First-principles data

GaSb [F-43m] (in tension along [210], other stresses relaxed) was studied in r²SCAN, where its shortest Ga-Sb distance (among the unstrained crystal's neighbours, at the highest stress) equals 2.67 Å and its longest Ga-Sb distance (among the unstrained crystal's neighbours, at the highest stress) equals 2.89 Å.